When Al2NiSr [#63] is calculated with GGA-PBEsol, the ΘD (elastic) is 377.8 K.

We ran PET-OMat-S (machine-learned potential) on MgPdY [#62] and found that its ΘD (elastic) is 207.3 K.

When CrRu2Y2 [#71] is calculated with GGA-PBEsol, the ΘD (elastic) is 284.2 K.

We ran GGA-PBEsol on Ag3Mn [#221] (remark: not the ground state) and found that its ΘD (elastic) is 237.0 K.

When Cu7Rh2 [#69] is calculated with r²SCAN, the ΘD (elastic) is 345.9 K.

When NaLiNb2S4 [P-3m1] is calculated with rVV10, the ΘD (elastic) is 453.6 K.

We ran GGA-PBEsol on B4InN5 [#82] and found that its ΘD (elastic) is 1100 K.

When AlAs5B2Ga2 [#44] is calculated with MACE-MPA-0 (machine-learned potential), the ΘD (elastic) is 337.1 K.